Simulation summary

At the r2SCAN meta-GGA level, MnCo2PtN (P4/mmm) shows a Mn 3d orbital occupancy per atom of 5.5, a mean energy of the filled manganese 3d states measured from the Fermi level of -2.87 eV, a Co 3d orbital occupancy per atom of 7.6, a mean energy of the filled cobalt 3d states measured from the Fermi level of -2.47 eV, a Pt 5d orbital occupancy per atom of 9.2 and a mean energy of the filled platinum 5d states measured from the Fermi level of -3.16 eV.
At the r²SCAN+rVV10 level, Ba2MgScSe5 (Cmc21) shows a magnitude of e²qQ/h at the Sc site of 10.4 MHz and a highest-frequency Sc NQR line of 2.03 MHz.
According to r2SCAN meta-GGA, Cu2Ag8In (C2/m) has a reflectivity for light of wavelength 450 nm of 56 %, a reflectivity for light of wavelength 550 nm of 84 %, a reflectivity for light of wavelength 633 nm of 93 % and a reflectivity for light of wavelength 650 nm of 93 %.
According to r²SCAN+U, CsAgPuCl6 (P-31c) has an unsigned on-site spin magnetic moment (Pu, w/ SOC) of 3.70 Bohr magnetons and a total ms (with SOC) of 3.86 μB per formula unit.